DFT results

Q: What does DD-r2SCANH give for Na2TiS3 [C2/m]?
A: The Eg^dir − Eg (DD-r2SCANH) is 0.23 eV.

Q: What does DD-r2SCANH with spin-orbit coupling give for tetragonal LaOF [P4/nmm]?
A: The Eg^dir − Eg (DD-r2SCANH) is 0.11 eV.

Q: What does DD-r2SCANH with spin-orbit coupling give for ZrSeS [P-3m1]?
A: The Eg^dir − Eg (DD-r2SCANH) is 0.49 eV.

Task: estimate the DD-r2SCANH with spin-orbit coupling result for ScWO4 [C2/m].
Answer: Eg^dir − Eg (DD-r2SCANH) 0.13 eV

Q: What does DD-r2SCANH with spin-orbit coupling give for RbNaSiF6 [P4_2/mmc]?
A: The Eg^dir − Eg (DD-r2SCANH) is 0.02 eV.

Task: estimate the DD-r2SCANH with spin-orbit coupling result for CuAlTe2 [I-42d].
Answer: Eg^dir − Eg (DD-r2SCANH) 0.02 eV

Task: estimate the DD-r2SCANH with spin-orbit coupling result for Tl2PdCl6 [Fm-3m].
Answer: Eg^dir − Eg (DD-r2SCANH) 0.00 eV

Task: estimate the DD-r2SCANH result for NaBeBP2 [I-4m2].
Answer: Eg^dir − Eg (DD-r2SCANH) 0.09 eV

Q: What does DD-r2SCANH with spin-orbit coupling give for Tl3Zr2Br9 [P6_3/m]?
A: The Eg^dir − Eg (DD-r2SCANH) is 0.02 eV.

Q: What does DD-r2SCANH with spin-orbit coupling give for dawsonite-type NaGa(CO3)(OH)2?
A: The Eg^dir − Eg (DD-r2SCANH) is 0.36 eV.

Task: estimate the DD-r2SCANH with spin-orbit coupling result for Rb2SrS4 [I-42d].
Answer: Eg^dir − Eg (DD-r2SCANH) 0.28 eV

Q: What does DD-r2SCANH with spin-orbit coupling give for LaTaO4 [Cmc2_1]?
A: The Eg^dir − Eg (DD-r2SCANH) is 0.07 eV.